{"compound": "non-crystalline InGaZnO4 carrying 6.9 OH per nm² of surface", "system": "surface In atom (bonded to 4 O, and to Cl of the adsorbate; 1.3 Å below the adsorbate-free surface's top heavy atom) beside reacted SiMe3Cl (split into C3H9Si (on O) and Cl (on In)), surface coverage 0.86 nm⁻²", "method": "r²SCAN+rVV10", "remark": "one small patch, and a learned potential made the glass; the surface is metastable, as it has a lower form; other products may be lower", "shortest In–O bond length [Å]": 2.03, "maximum In–O bond length [Å]": 2.20, "In–Cl bond length to the adsorbate [Å]": 2.44}
{"compound": "gas-phase reaction BBr3 → BBr2 + Br", "method": "rev-vdW-DF2//PBE0-D3(BJ)", "remark": "not checked against measurements", "molar enthalpy of reaction at 298 K [kJ mol⁻¹]": 404.0}
{"compound": "gaseous BMeCl2", "system": "name: dichloro(methyl)borane", "method": "r²SCAN-D4//ωB97X-D3(BJ)", "remark": "not checked against measurements; the ion is at best metastable", "adiabatic EA [eV]": 0.20, "vertical photodetachment energy of the anion [eV]": 1.27}
{"compound": "Mg-Zr co-doped wurtzite AlN with 8.33% Mg and 8.33% Zr on the cation sites", "system": "(0001) monodomain film, in-plane biaxial strain +3%, a single quasi-random Al40Mg4Zr4N48 configuration", "method": "LDA", "remark": "not checked against measurements", "e33 [C m⁻²]": 3.09, "e31 [C m⁻²]": -0.62, "e15 [C m⁻²]": -0.16, "effective e31 of a clamped film [C m⁻²]": -2.54}
{"compound": "amorphous multicomponent oxide with In, Ga and Zn cations in a mole ratio of 3:1:2", "system": "O atom (bonded to 3 In and 1 Ga; to 2 In and 1 Ga without the defect; 3.51 Å from the defect) at an O vacancy (charge 0; the missing O was bonded to 1 In, 1 Ga and 2 Zn; nearest metals Ga at 1.7 Å, In at 1.9 Å, Zn at 2.4 Å, Zn at 2.9 Å and Zn at 2.9 Å)", "method": "r²SCAN", "remark": "not checked against measurements; a learned potential made the glass; includes a lasting rearrangement of the glass; with the core hole its sign may differ", "O 1s binding energy shift without final-state effects, relative to the O average in the defect-free film [eV]": -0.06, "O 1s BE shift (initial state only, same atom, defective minus pristine) [eV]": 0.23}
{"compound": "interface between fcc Cu(111) and C40-type TaSi2(0001)", "system": "from bottom to top, interface supercell of 13:4 surface cells, strain no more than 2.4%, close-packed rows 14° off those of the crystal before", "method": "LAK + Landauer transport", "remark": "the same calculation in r2SCAN missed its lab check on sharp joins of pure metals; an idealized interface", "RA [fΩ m²]": 3.18, "mean electron reflection probability for incidence from the lower Cu [%]": 81.9, "⟨R⟩ from the top TaSi2 side [%]": 45.8, "Landauer conductance divided by cross-sectional area [×10¹⁵ S/m²]": 0.2010}
{"compound": "Cu(111) clean surface", "system": "reaction SiH2Cl* → SiH2* + Cl* (further dissociation; following SiH2Cl2 → SiH2Cl* + Cl*; the grafted Si is bonded to three Cu of the surface), in-plane supercell area 0.88 nm²", "method": "transition-state theory on RPBE//r²SCAN+rVV10", "remark": "not checked against measurements", "log10(k/s⁻¹) at 100 °C": 5.5, "log10(k/s⁻¹) at 200 °C": 6.9, "log10(k/s⁻¹) at 300 °C": 7.9, "log10(k/s⁻¹) at 400 °C": 8.6}
{"compound": "reaction Ir(MeCp)(chd)* + O* → Ir(cyclo[CH2CHCHCHCHCH])(MeCp)* + OH* on Ir(211)", "system": "chd: 1,3-cyclohexadiene", "method": "rev-vdW-DF2", "remark": "a much lower path may exist", "C-H bond length in the transition state (breaking bond) [Å]": 1.39, "length of the forming H-O bond in the transition state [Å]": 1.47, "transition-state imaginary-mode wavenumber with immobile slab atoms, sign dropped [cm-1]": 1207, "q_ads(TS), net Bader charge [e]": -0.72, "zero-point energy correction to the forward activation energy [eV]": -0.11}
{"compound": "wurtzite GaN alloyed with B at 4.17% of the cation sites", "system": "(0001) film, equibiaxial strain +1%, one SQS realization, cell contents Ga46B2N48", "method": "r²SCAN", "remark": "not checked against measurements", "static dielectric constant perpendicular to c at fixed strain": 10.09, "static dielectric constant parallel to c at constant strain, ε_∥^S": 10.83}
{"compound": "substitutional Sn on an Ga site with added F near the amorphous Al2O3/amorphous InGaZnO4 interface", "system": "in the amorphous InGaZnO4, 0.6 Å away from interface 1", "method": "HSE06", "remark": "one site in one model; not checked against measurements", "fluorine binding energy with respect to interstitial F 6.3 Å into amorphous InGaZnO4 (positive = bound), Fermi level in the middle of the amorphous InGaZnO4 band gap [eV]": -1.03}
{"compound": "In-Ga-O in the amorphous phase (In:Ga at. ratio 3:1)", "system": "O atom (bonded to 2 In and 1 Ga; 3.13 Å from the defect) at an O vacancy (charge +2; the missing O was bonded to 2 In and 1 Ga; nearest metals In at 2.1 Å, Ga at 2.4 Å, In at 2.8 Å, In at 3.1 Å and In at 3.5 Å)", "method": "LAK on r²SCAN geometries", "remark": "such values missed their lab check; a learned potential made the glass; includes a lasting rearrangement of the glass", "C_Q (e²qQ/h) of ¹⁷O [MHz]": 4.16}
{"compound": "pair of neutral Cs and Pb atoms in vacuum", "system": "lowest state found, impact parameter b = 0, vs. E_cm", "method": "scalar-relativistic Hartree-Fock", "remark": "not checked against measurements; lacks spin-orbit coupling, which matters here", "internuclear separation at closest approach for E = 1 eV [Å]": 2.719, "internuclear separation at closest approach for E = 3 eV [Å]": 2.475, "internuclear separation at closest approach for E = 10 eV [Å]": 2.073, "internuclear separation at closest approach for E = 30 eV [Å]": 1.717, "internuclear separation at closest approach for E = 100 eV [Å]": 1.355}
{"compound": "alpha-Sb2Te3", "system": "Ta_Sb", "method": "r²SCAN+rVV10 with HSE06 band edges", "remark": "an unsure finite-size correction; spin-orbit coupling matters here, and is left out; less sure for a partly filled d or f shell; a charge may not be stable; this method missed its lab check", "(2+/+) defect level above the top of the valence band [eV]": 0.30, "(2+/+) defect level below the bottom of the conduction band [eV]": 0.13, "(+/0) defect level above the top of the valence band [eV]": 0.43, "(+/0) defect level below the bottom of the conduction band [eV]": 0.01}
{"compound": "4H-SiC", "space_group": "P63mc", "system": "Ru on Si's site, 4H polytype, hexagonal (h) Si site, neutral, 1e20 defects/cm³, averaged over directions", "method": "HSE06 (partly with r²SCAN force constants) + T-matrix and Boltzmann transport", "remark": "the same calculation in r2SCAN missed its lab check; from a small supercell, whose images affect the defect strongly", "lattice thermal conductivity reduction at 300 K [%]": 61, "additional thermal resistivity at 300 K [m K/kW]": 3.3}
{"compound": "gas-phase dissociation TiCpCl3⁺ → TiCl3⁺ + Cp", "method": "ωB97M-V//ωB97X-D3(BJ)", "remark": "not checked against measurements", "dissociation energy (T = 0 K) [eV]": 2.80}
{"compound": "InP", "space_group": "No. 216", "system": "[110] compression with full transverse and shear relaxation", "method": "r²SCAN", "remark": "past the first instability in r2SCAN", "lateral strain ε_lat normal to the plane containing the load axis and [001] at 14% longitudinal compressive strain [%]": 0.6, "lateral strain ε_lat normal to the plane containing the load axis and [001] at 16% longitudinal compressive strain [%]": 0.8, "lateral strain ε_lat normal to the plane containing the load axis and [001] at 18% longitudinal compressive strain [%]": 1.1, "lateral strain ε_lat normal to the plane containing the load axis and [001] at 19% longitudinal compressive strain [%]": 2.1, "lateral strain ε_lat normal to the plane containing the load axis and [001] at 20% longitudinal compressive strain [%]": 3.5, "lateral strain ε_lat normal to the plane containing the load axis and [001] at 20.5% longitudinal compressive strain [%]": 4.3}
{"compound": "InGaZnO4 (R3m) with Si on 6.25% of the Zn sites (7.7×10²⁰ cm⁻³)", "system": "crystal with Ga and Zn in separate layers, periodic array of neutral dopants, at the undoped r2SCAN lattice, site symmetry m, no spin-orbit coupling", "method": "LAK on r²SCAN geometries", "remark": "the same calculation in HSE06 missed its lab check", "theoretical band-gap change ΔE_g for jellium electron doping of the pure host to the same carrier concentration [eV]": 0.020, "shift of the absorption edge to higher energy in the dopant-free host with the same number of extra electrons in jellium [eV]": 1.433, "optical mass of the pristine host at the same free-electron density with compensating jellium [m₀]": 0.496, "intraband plasma frequency of the pure host at equal electron doping with a homogeneous neutralizing background [eV]": 2.06}
{"compound": "5-layer stack of WS2 in AbA BcB CaC AbA CaC stacking", "system": "atomic planes listed from the bottom, A/B/C for anions and a/b/c for cations", "method": "rev-vdW-DF2 with spin-orbit coupling", "remark": "not checked against measurements", "CB edge position (0.53 of the way from the zone centre to K) vs. top vacuum level [eV]": -4.423, "layer 1 character of the conduction-band minimum (bottom layer = 1) [%]": 32, "layer 2 character of the conduction-band minimum (bottom layer = 1) [%]": 38, "layer 3 character of the conduction-band minimum (bottom layer = 1) [%]": 20, "layer 4 character of the conduction-band minimum (bottom layer = 1) [%]": 6, "layer 5 character of the conduction-band minimum (bottom layer = 1) [%]": 2}
{"compound": "amorphous HfF4", "system": "reaction HfH* + F* + SiH4(g) → HfH2* + SiH3F(g) at a top Hf atom (originally bonded to 6 F), 1.39 nm² cell", "method": "RPBE//r²SCAN+rVV10", "remark": "not checked against measurements; one site of one small amorphous model", "ligand uptake energy (negative = exothermic) [eV]": 0.29}
{"compound": "bilayer of α-In2Se3-type Ga2S3 (fourfold side down) sliding from AbBcA BcCaB to AbBcA CaAbC stacking", "system": "atomic planes listed from the bottom, A/B/C for anions and a/b/c for cations", "method": "LDA", "remark": "not checked against measurements; the LDA lacks long-range dispersion", "interlayer binding energy (in AbBcA BcCaB stacking) [meV/Å²]": 9.08}
{"compound": "the gas-phase dissociative electron attachment e⁻ + AlH2(SiMe3) → AlH2⁻ + SiMe3", "method": "PBE0-D3(BJ)//ωB97X-D3(BJ)", "remark": "not checked against measurements", "thermodynamic energy threshold E_thr at 0 K [eV]": 1.80}
{"compound": "the gas-phase dissociative ionization e⁻ + RuCpCl(CO)2 → RuCp(CO)2⁺ + Cl + 2 e⁻", "method": "PBE0-D3(BJ)//ωB97X-D3(BJ)", "remark": "not checked against measurements", "thermodynamic energy threshold E_thr at 0 K [eV]": 10.23}
{"compound": "pair of neutral Ti and Mn atoms in vacuum", "system": "lowest state found, impact parameter b = 0, vs. E_cm", "method": "scalar-relativistic PBE0", "remark": "not checked against measurements", "internuclear separation at closest approach for E = 1 eV [Å]": 1.555, "internuclear separation at closest approach for E = 3 eV [Å]": 1.415, "internuclear separation at closest approach for E = 10 eV [Å]": 1.253, "internuclear separation at closest approach for E = 30 eV [Å]": 1.087, "internuclear separation at closest approach for E = 100 eV [Å]": 0.875, "internuclear separation at closest approach for E = 300 eV [Å]": 0.688}
{"compound": "hydroxylated monoclinic HfO2 (-111) facet with 2.3 terminal OH and 2.3 μ-OH groups per nm²", "system": "surface O atom (bonded to 3 Hf, and to Ti of the adsorbate; 1.2 Å below the adsorbate-free surface's top heavy atom) beside the adsorbed product of the step O-H* + TiCl4 → O-TiCl3* + HCl, surface coverage 0.76 nm⁻²", "method": "r²SCAN+rVV10", "remark": "the product may have lower forms", "shortest O–Hf bond length [Å]": 2.26, "maximum O–Hf bond length [Å]": 2.28, "O–Ti bond length to the adsorbate [Å]": 2.03}
{"compound": "gas-phase dissociative electron attachment e⁻ + ZrF4(NCMe) → ZrF3(NCMe) + F⁻", "system": "NCMe: acetonitrile", "method": "B2GP-PLYP-D3(BJ)//ωB97X-D3(BJ)", "remark": "not checked against measurements", "thermodynamic energy threshold E_thr at 0 K [eV]": 3.39}
{"compound": "clean Ru(0001) surface", "system": "reaction [CH2O3S]H* + RuO4 → [CH2O3S]ORuO2(OH)* at a full inhibitor layer of methanesulfonic acid (bound by MeSO3H → CH3SO3* + ½ H2; 5.7 per nm²), A = 1.57 nm², P = 10 Pa", "method": "transition-state theory on optB88-vdW//r²SCAN+rVV10", "remark": "not checked against measurements; each molecule is taken to wait as the bound ion; with estimated vibrations", "lg(k_rev/s⁻¹), T = 250 °C": -1.9, "log10 of the reaction probability at 250 °C": -3.0}
{"compound": "(benzene)(1,3-cyclohexadiene)ruthenium adsorbed on TiN(111), with a full layer of NH in the places of the next N", "system": "coverage 1.08 per nm², intact", "method": "r²SCAN+rVV10", "remark": "an idealized termination", "net Bader charge of the adsorbate [e]": -0.01, "ΔWF on adsorption [eV]": 0.05}
{"compound": "gaseous ReO2(NH2)", "system": "name: amidodioxorhenium", "method": "ωB97M-V//ωB97X-D3(BJ)", "spin multiplicity of the ground state": 1}
{"compound": "zinc-blende AlAs", "space_group": "F-43m", "system": "Sn on As's site, charge -1, no free-carrier scattering", "method": "HSE06 (partly with r²SCAN force constants) + T-matrix and Boltzmann transport", "remark": "the same calculation in r2SCAN missed its lab check on dopants that give free carriers; the defect's scattering is probably a little low", "defect concentration at which κ_latt(300 K) is 10% below its defect-free value [cm^-3]": 4.4e+18, "defect concentration at which κ_latt(300 K) is 50% below its defect-free value [cm^-3]": 6.9e+19}
{"compound": "reaction MoI4* + SiCl3* → MoI3* + SiCl3I* on Si-terminated hexagonal MoSi2(10-11)", "method": "harmonic transition-state theory on optB88-vdW//rev-vdW-DF2", "remark": "the same calculation in rev-vdW-DF2 missed its lab check on barriers; the surface itself rearranges; close to its periodic image, so may depend on the cell's size; only an estimate, as no saddle converged; further bonds break past the saddle", "log₁₀(k_1/s⁻¹), forward step, per site with θ = 1 for each adsorbed reactant, T = 200 °C": 6.4, "log₁₀(k_1/s⁻¹), forward step, per site with θ = 1 for each adsorbed reactant, T = 300 °C": 7.5, "log₁₀(k_1/s⁻¹), forward step, per site with θ = 1 for each adsorbed reactant, T = 400 °C": 8.3, "300 °C reverse rate constant per site at unit coverages, log10(k/s⁻¹)": 10.5}
{"compound": "N3≡Ga• dangling bond near the Al2SiO5/GaN(0001) interface", "system": "0.9 Å into the GaN from interface 1, the Ga face, (0001), of GaN against Al2SiO5, total charge 0, reaction: Ga• + H2 → Ga-H + H", "method": "HSE06", "remark": "one path at one site in one model; the end was held apart, and is no minimum; the released atom ends up bonded, not free; not checked against measurements", "final-state energy relative to the isolated neutral dangling bond and gas-phase H2 [eV]": 1.54}
{"compound": "organosilicate glass (SiCOH) with two methyl groups to three Si (modelled as Si27C18O45H54)", "system": "reaction Si-CH3 + NH3 → Si-NH2 + CH4 of one molecule with one Si-CH3 bond, at one 1.83 Å bond picked for a low transition state, with the attacked Si bonded to 3 O and 1 C, and the leaving C to 3 H and 1 Si at angles of 110°, 110° and 113° to the bond", "method": "transition-state theory on r²SCAN+rVV10", "remark": "not checked against measurements; the glass is a bond-switching model; no tunnelling or back reaction", "lg A at 25 °C (prefactor A in s⁻¹, incl. ZPVE contribution)": 16.0, "log₁₀ of the elementary-step rate constant in s⁻¹ once the molecule has reached the bond, at 400 °C": 3.2, "log₁₀ of the pseudo-first-order rate constant per bond in s⁻¹, in equilibrium with gas at 1 bar and 400 °C": -7.5, "lg A at 400 °C (prefactor A in s⁻¹, incl. ZPVE contribution)": 14.4, "log₁₀ of the elementary-step rate constant in s⁻¹ once the molecule has reached the bond, at 900 °C": 7.5, "log₁₀ of the pseudo-first-order rate constant per bond in s⁻¹, in equilibrium with gas at 1 bar and 900 °C": -1.7}